AlN(101̄0) (initially clean) + 9.7 HCl(ads) per nm², surface area of 0.93 nm² per cell
functional: r2SCAN+rVV10
remark: a rebuilt layer, which a real surface needn't reach; from a provisional projection
mean Cl-Al ICOHP (added Cl bonded to 1 Al): -7.38 eV